Simulation summary

Nb3Ge(110)/CaTiO3(100) contact by r²SCAN+rVV10 with HSE06 band edges (remark: this method failed a lab check: a barrier's change between two metals on one substrate) => electron barrier 0.183 eV, hole barrier 3.74 eV
NiSi(111)/NaMgAs(001) contact by r²SCAN+rVV10 with HSE06 band edges (remark: this method failed a lab check: a barrier's change between two metals on one substrate) => electron barrier 0.832 eV, hole barrier 0.923 eV